Simulation summary

DD-PBE0 on HSE06 geometries run on monoclinic HfO2 (P21/c), Nb on Hf's site next to interstitial O, charge 0, spin 1/2, about C1 symmetry, nucleus: Hf with 7 O at 2.05 to 2.26 Å, 3.12 Å from the atom with the most spin (remark: this charge is never the stable one; the isotropic part lacks core polarization) finished: A_iso(¹⁷⁷Hf) = -10.3 MHz, ¹⁷⁷Hf anisotropic hyperfine parameter b (A∥ = a + 2b) = -0.37 MHz